First-principles data

4H-carborundum (space group P63mc, hexagonal), complex formed by a substitutional phosphorus impurity at the carbon site and a substitutional scandium impurity at the silicon site, 4H polytype, charge 0, on the C site with 4 Si at 1.89 Å and the Si site with 4 C at 1.88 to 1.89 Å, atom: Sc with 4 C at 2.08 to 2.38 Å, 1 P at 2.43 Å and 3 Si at 2.68 Å, part of the defect by r2SCAN meta-GGA -> ground-state Bader charge of Sc 1.63 e
ruthenium metal (space group P63/mmc, hexagonal), scandium diffusion by exchange with a vacancy, on the Ru sublattice, in a pair with one Ru vacancy by r2SCAN meta-GGA -> net Bader charge of the Sc atom in the transition state 1.51 e, magnetic moment of Sc at the transition state 0 μ_B, V_rel (saddle point) 3.2 Å3, shortest Sc–Ru separation in the transition-state geometry 2.64 angstrom